Computed values

We ran DFT-HSE06 on a boron–manganese defect pair (B_Si–Mn_i) in diamond cubic Si (charge +1, spin 5/2, about C3v symmetry, nucleus: Si with 4 Si at 2.35 to 2.47 Å and 1 Mn at 2.48 Å, 2.48 Å from the atom with the most spin, mean of 3 alike) (remark: the isotropic part lacks core polarization) and found that its smallest-magnitude principal value of the ²⁹Si hyperfine tensor is 0.51 MHz, its ²⁹Si principal hyperfine coupling constant (intermediate in magnitude) is 2.38 MHz and its ²⁹Si A-tensor eigenvalue of greatest magnitude is 4.75 MHz.

We ran PBEsol on rescaled r2SCAN geometries on P bound to a monovacancy in Ir (space group Fm-3m) (P adjacent to 12 Ir) (remark: not checked against measurements; the small cell strains the interstitial, raising its energy) and found that its binding energy Eb between the vacancy and the P interstitial (zero-point vibrations omitted, positive if binding is favourable) is 4.28 eV and its P–vacancy binding energy (relative to interstitial P, positive for attraction, with r2SCAN ZPE correction) is 4.35 eV.

We ran DFT-r2SCAN on an O atom (bonded to 1 Ga and 2 Zn; 3.91 Å from the defect) at an O vacancy (charge +2; the missing O was bonded to 1 Ga and 2 Zn; nearest metals Zn at 2.0 Å, Ga at 2.0 Å, Zn at 2.5 Å, Zn at 3.2 Å and Ga at 3.2 Å) in amorphous Ga-Zn oxide (Ga:Zn = 1:5) (remark: such values missed their lab check; a learned potential made the glass) and found that its NQCC C_Q for ¹⁷O is 3.97 MHz and its asymmetry ηQ of the quadrupole coupling tensor is 0.68.

When dissociative ionization of gas-phase BI2 by electron impact to give BI⁺ + I + 2e⁻ is calculated with ωB97M-V//ωB97X-D3(BJ) (remark: not checked against measurements), the thermochemical threshold at 0 K is 11.26 eV.

We ran r2SCAN+rVV10 on a freestanding (011)-oriented ZrO2 thin film 8 cation layers thick, cut from the ferroelectric orthorhombic Pca2_1 phase (polar c direction, ε∥ = -3% (biaxial), both faces bare, their signs taken from the polarization as cut) (remark: not checked against measurements; the film left that phase as it relaxed, and what it became depends on the search) and found that its effective coordination number CN_eff for cation plane 7, starting from the surface with positive polarization charge is 6.7 and its effective coordination number CN_eff for cation plane 8, starting from the surface with positive polarization charge is 5.8.

We ran LAK ΔSCF on r2SCAN geometries on a Ga atom (neighbours O at 1.79, 1.89, 1.94, 2.06 and 2.11 Å; nearest metal Ga at 2.97 Å; 2.51 Å from the defect) at interstitial H (charge +1; as a hydroxyl; nearest metals Ga at 2.5 Å, Ga at 2.6 Å, Ga at 2.7 Å, In at 2.8 Å and Zn at 2.8 Å) in amorphous InGaZnO4 (cooled at 270 K/ps) (remark: not checked against measurements; a learned potential made the glass; without the cell's charged background, about 0.2 eV higher per unit of positive charge) and found that its Ga 2p core-level binding energy shift relative to the Ga average in the defect-free film is 0.34 eV.

When Cu(vtms) adsorbed on Al-terminated θ-CuAl2(001) (vtms: vinyltrimethylsilane, SiC5H12) is calculated with rev-vdW-DF2 (remark: this method missed its lab check), the formation energy ΔEf with respect to solid copper and gaseous CH4, SiH4 and H2 is 2.26 eV.

We ran r2SCAN+rVV10 on the ligand transfer F* + Hacac → acac* + HF, which hands acac to a top Si atom (originally bonded to 3 O and 1 F) on α-cristobalite SiO2(101) with 4.9 F atoms per nm² (lateral cell area of 1.63 nm²) and found that its ZPVE correction to the activation barrier from the adsorbed state is -0.07 eV, its change in zero-point energy from the separated reactants to the transition state is -0.03 eV and its zero-point correction to the adsorption energy before reaction is 0.04 eV.